Calculated properties

compound	space group	system	theory	remark	result
AlGaSb$_2$	P$\bar{4}$m2, tetragonal	Ir replacing Ga (Ir$_{Ga}$), chemically ordered alloy	DD-RSH-CAM	-	lowest stable charge state -1 e
Pt(CH3)Cp adsorbed on Pt(111)	-	-	r²SCAN+rVV10//rev-vdW-DF2	the same calculation in rev-vdW-DF2 missed its lab check; an adsorbate's ring lies on the surface, and has nearly left its metal	formation energy relative to Pt(s), CH$_4$(g) and H$_2$(g) 5.54 eV
ZnInGaO4	R3m	Na on In's site, ordered model, neutral, 1e20 defects/cm³, 300 K, relaxation-time approximation	HSE06 (partly with r²SCAN force constants) + T-matrix and Boltzmann transport	the same calculation in r2SCAN missed its lab check; the real, disordered material conducts heat much less well	phonon frequency at 50% cumulative lattice thermal conductivity 1.3 THz; phonon MFP at 50% thermal conductivity accumulation 190 nm
a-InGaO (In:Ga = 3:1)	-	O atom (bonded to 2 In and 1 Ga; 3.45 Å from the defect) at interstitial H (charge -1; as a hydroxyl; nearest metals Ga at 2.4 Å, In at 2.4 Å, In at 2.5 Å, In at 2.7 Å and In at 3.5 Å)	DFT (r2SCAN)	such values missed their lab check; a learned potential made the glass; metals trap two of the electrons, and in HSE06 such forms are almost never as stable as charge +1; includes a lasting rearrangement of the glass	¹⁷O quadrupolar coupling constant C_Q 5.29 MHz; electric-field-gradient (EFG) asymmetry η 0.19
amorphous Ga-Zn oxide (Ga:Zn = 1:1)	-	O atom (neighbours Ga at 1.88 Å (which has 4 O), Ga at 1.92 Å (3 O), Ga at 2.04 Å (5 O); 3.17 Å from the defect) at an O vacancy holding one H (charge 0; as H on metal; the missing O was bonded to 1 Ga and 2 Zn; nearest metals Zn at 1.6 Å, Ga at 1.9 Å, Zn at 1.9 Å, Ga at 3.3 Å and Ga at 3.4 Å)	HSE06 on r²SCAN geometries	not checked against measurements; a learned potential made the glass; this form is never the stable one in HSE06	oxygen-17 isotropic hyperfine coupling (HFC) -41.9 MHz; oxygen-17 principal hyperfine parameter A of smallest magnitude -31.1 MHz; oxygen-17 principal hyperfine parameter A of intermediate magnitude -31.6 MHz; largest-magnitude principal value of the ¹⁷O hyperfine tensor -63.1 MHz
reactant complex of the gas-phase protolysis TiCpCl3 + HCOOH → Ti(HCOO)Cl3 + CpH	-	singlet spin state	ωB97X-D3(BJ)	-	ΔS(298 K, 1 bar) relative to separated reactants -162.2 J/(mol K); Σq_Hirshfeld (atoms of reactant 1) 0.02 e
reactant complex of the gas-phase oxidative addition Ru(cymene) + Si2H6 → Ru(cymene)(SiH3)2	-	triplet; cymene: p-cymene	ωB97X-D3(BJ) (ωB97X-V for some structures)	-	ΔS(298 K, 1 bar) relative to separated reactants -139.7 J/(mol K)
α-Al2O3	R-3c	C on Al's site next to La on Al's site, charge -2, spin 1/2, about C1 symmetry, nucleus: O with 1 C at 1.43 Å and 3 Al at 1.89 to 2.07 Å, 1.43 Å from the atom with the most spin	DD-PBE0 on HSE06 geometries	-	¹⁷O isotropic hyperfine coupling constant -13.5 MHz; anisotropic ¹⁷O hyperfine coupling constant b (A∥ = a + 2b) -9.96 MHz; ¹⁷O nuclear quadrupole coupling e²Qq/h -6.37 MHz; net spin within the atom's Voronoi cell 0.054 electrons
one adsorbed Fe atom on an W(110) substrate	-	-	transition-state theory on RPBE with r²SCAN+rVV10's prefactor	the same calculation in r2SCAN+rVV10 missed its lab check on barriers	single-path hopping rate in the most favorable direction at 25 °C 5100 s⁻¹; single-path hopping rate in the most favorable direction at 100 °C 260000 s⁻¹; single-path hopping rate in the most favorable direction at 250 °C 2.3e+07 s⁻¹; single-path hopping rate in the most favorable direction at 400 °C 2.7e+08 s⁻¹
clean AlN(10$\bar{1}$0) slab	-	surface Al atom (bonded to 3 N, and to F of the adsorbate; 0.2 Å above the adsorbate-free surface's top heavy atom) beside reacted MoF6 (split into F4Mo (on Al and N) and 2 × F (on Al)), surface concentration Γ = 1.08 nm⁻²	r²SCAN+rVV10	other products may be lower	shortest Al–N bond length 1.81 Å; longest Al-N bond distance 1.97 Å; length of the Al-F bond to the adsorbed species 1.66 Å
CN$_4$Si$_2$	Aea2, orthorhombic	H replacing N (H$_{N}$), lattice site of multiplicity 8 and Wyckoff letter b, bonded to 1 C, bond lengths averaging 1.21 Å	DFT (r2SCAN)	-	hydrogen Bader net charge at a total defect charge of -3 -0.72 e
free-standing ($\bar{1}$11) slab of monoclinic (P21/c) Hf$_{0.5}$Zr$_{0.5}$O$_2$ with 6 cation layers	-	Hf and Zr in alternate planes, bare, doped with 1 La for Hf and 1 interstitial H per 44 Å² cell, dopants in the outermost cation layer	r²SCAN+rVV10	not checked against measurements	mean change on doping in the bond vectors of cation layer 1, counted from the face near the dopants 0.29 Å; mean change on doping in the bond vectors of cation layer 2, counted from the face near the dopants 0.07 Å; mean change on doping in the bond vectors of cation layer 3, counted from the face near the dopants 0.02 Å; mean change on doping in the bond vectors of cation layer 4, counted from the face near the dopants 0.01 Å; mean change on doping in the bond vectors of cation layer 5, counted from the face near the dopants 0.00 Å; mean change on doping in the bond vectors of cation layer 6, counted from the face near the dopants 0.00 Å
adsorbate-free Ir (111) facet	-	O atom (bonded to 3 Ir of the surface; one of 2 alike) of the adsorbed product of the step O2 → O* + O* (O2 dissociates at its O-O bond), surface concentration Γ = 0.98 nm⁻²	r²SCAN ΔSCF on r²SCAN+rVV10 geometries	the product may have lower forms	O 1s core-level binding energy relative to E$_F$ (calibrated against one experimental peak) 530.08 eV
Li-Ta co-doped h-BN-like GaN (12.5% Li, 12.5% Ta of cation sites), constrained to be planar	-	stress-free, Ga$_{36}$Li$_6$Ta$_6$N$_{48}$ SQS supercell, one configuration	HSE06 on r²SCAN+rVV10 geometries	this method missed its lab check	calculated E$_g$ (counting any defect levels) 1.55 eV
ScAl7N8	Cm	interstitial As, an ordered alloy	r²SCAN with HSE06 band edges	a lower state may be missing; the host's gap may be too narrow; not converged with the cell's size	E(0/−) - E$_{VBM}$ 3.25 eV; E$_{CBM}$ - E(0/−) 2.10 eV
hexagonal La2O3	P-3m1	Ge on La's site next to Si on La's site, charge +1, spin 1/2, about C1 symmetry, nucleus: La with 7 O at 2.31 to 3.01 Å, 4.88 Å from the atom with the most spin	hybrid DFT (HSE06)	this charge is never the stable one; the isotropic part lacks core polarization	principal ¹³⁹La hyperfine coupling of smallest magnitude 10.5 MHz; lanthanum-139 principal hyperfine constant A$_2$ (second largest in magnitude) 10.6 MHz; principal ¹³⁹La hyperfine coupling of largest magnitude 17.7 MHz